With PBEsol, we obtain for a substitutional Zr impurity at the Ti site in SnPdTi<sub>6</sub> (Pm-3, No. 200) (1 in 24) a N(E) within ~0.4 eV of E<sub>F</sub> of 1.202 states/eV per atom.

Calculations on α-PtTi with MS2 yield a N(E) within ~0.4 eV of E<sub>F</sub> of 0.925 states/eV per atom.